Computed values

Ga2SeS, sheet, +0.5% biaxial strain in its plane by LDA (remark: doubtful) → electron affinity 4.06 eV